At the DFT (PBEsol) level, the band of the Hf-Cl stretch of Cl bonded to Hf (2 modes per cell) at the reacting site after the step O-HfCl3* + H2O2 → O-HfCl2(OOH)* + HCl (earlier: HfCl4 binds at O-H and loses Cl as HCl) on OH-terminated α-cristobalite SiO2(101) with 4.9 single Si-OH groups per nm² (in-plane cell area of 1.6 nm²) (remark: not checked against measurements; the product may have lower forms; less sure, as it couples to atoms that were held; rough, from few k-points) shows an IIR per cell (in-plane, x + y) of 70 km/mol. At the r2SCAN+rVV10 level, the band of the skeletal bend at CH bonded to two C and Ru (mixed with the antisymmetric Ru-C stretch of CH bonded to two C and Ru; 4 modes per cell) at the reacting site after the step RuCp2 → Ru(C5H5)* + C5H5* on Ru(0001) + 1/4 ML O (hcp hollows, 2×2) (in-plane cell area of 1.0 nm²) (remark: not checked against measurements; the product may have lower forms) shows an IIR per cell (E ⊥ surface) of 0.2 km/mol. According to DFT (PBEsol), the band of the rock of CH3 bonded to Sn (the higher in wavenumber of 2 such; 3 modes per cell) at the reacting site before the step O-SnMe3* + H2O → O-SnMe2(OH)* + CH4 (earlier: SnMe4 binds at O-H and loses Me as CH4) on amorphous InGaZnO4 with 6.9 OH per nm² (1.2 nm² cell) (remark: not checked against measurements; one small patch, and a learned potential made the glass) has an IIR per cell (E ⊥ surface) of 24 km/mol. According to rev-vdW-DF2, the band of the rock of CH3 bonded to N (mixed with the antisymmetric N-C stretch of CH3 bonded to N; the 3rd highest in wavenumber of 3 such; 2 modes per cell) at the reacting site after the step SiMe3(NMe2) → SiMe3* + NMe2* on W(110), with half a layer of O in threefold hollows (2×1) (1.1 nm² cell) (remark: not checked against measurements; the product may have lower forms) has an IIR per cell (E ⊥ surface) of 0.4 km/mol. At the DFT (PBEsol) level, the band of the Si-N stretch of N bonded to two C and Si (mixed with the N-C stretch of CH3 bonded to N; one mode per cell) at the reacting site after the step Hf(NEtMe)4 → Hf(NEtMe)3* + NEtMe* on p(2×2) buckled-dimer reconstruction of clean Si(100) (in-plane cell area of 1.2 nm²) (remark: not checked against measurements; the product may have lower forms) shows an IIR per cell (E ⊥ surface) of 3.1 km/mol. According to DFT (PBEsol), the band of the bend of NH bonded to three Al (the lower in wavenumber of 2 such; one mode per cell) at the reacting site before the step O-H* + HfCl4 → O-HfCl3* + HCl on OH/H-terminated AlN(10-10) (one OH on each surface Al, one H on each surface N) (in-plane cell area of 0.9 nm²) (remark: not checked against measurements; rough, from few k-points) has an IIR per cell (in-plane, x + y) of 300 km/mol. At the rev-vdW-DF2 level, the band of the antisymmetric C-H stretch of CH3 bonded to Si (6 modes per cell) at the reacting site before the step SiMe3* → SiMe2* + Me* (earlier: SiMe3(NMe2) dissociates at its bond to NMe2) on clean (111) surface of iridium (in-plane cell area of 1.0 nm²) (remark: not checked against measurements) shows an IIR per cell (E ⊥ surface) of 20 km/mol. According to DFT (PBEsol), the band of the skeletal bend at B bonded to two F and two Rh (mixed with the symmetric B-F stretch of F bonded to B; the higher in wavenumber of 2 such; one mode per cell) at the reacting site before the step F* + BF2* → BF3 (earlier: BF3 dissociates at its bond to F) on clean (111) surface of rhodium (in-plane cell area of 1.0 nm²) (remark: not checked against measurements) has an IIR per cell (E ⊥ surface) of 13 km/mol. According to r2SCAN+rVV10, the band of the Si-N stretch of NH2 bonded to Si (3 modes per cell) at the reacting site before the step N-H* + RuCp2 → N-Ru(C5H5)* + CpH on (0001) surface of β-Si3N4 bearing 6.0 NH2 and 6.0 NH per square nanometer (in-plane cell area of 1.5 nm²) (remark: not checked against measurements) has an IIR per cell (E ⊥ surface) of 71 km/mol. At the r2SCAN+rVV10 level, the band of the symmetric Mo-Cl stretch of Cl bonded to three Mo (mixed with the symmetric W-Cl stretch of Cl bonded to Mo and W; one mode per cell) at the reacting site after the step WCl5 → WCl4* + Cl* on bare Mo(110) (1.1 nm² cell) (remark: not checked against measurements; the product may have lower forms) shows an IIR per cell (E ⊥ surface) of 3.2 km/mol. According to r2SCAN+rVV10, the band of the rock of CH3 bonded to C (mixed with the rock of CH3 bonded to N; C-C stretch of CH3 bonded to C; the highest in wavenumber of 3 such; 5 modes per cell) at the reacting site after the step Hf(NEtMe)4 → Hf(NEtMe)3* + NEtMe* on p(2×2) buckled-dimer reconstruction of clean Ge(100) (in-plane cell area of 1.3 nm²) (remark: not checked against measurements; the product may have lower forms) has an IIR per cell (E ⊥ surface) of 9.4 km/mol. According to DFT (PBEsol), the band of the bend of OH bonded to three Al (the higher in wavenumber of 2 such; 4 modes per cell) at the reacting site before the step O-H* + HfCl4 → O-HfCl3* + HCl on hydroxylated α-Al2O3(1-102), with 4.1 terminal OH and 4.1 bridging OH per nm² (1.2 nm² cell) (remark: not checked against measurements) has an IIR per cell (E ⊥ surface) of 14 km/mol.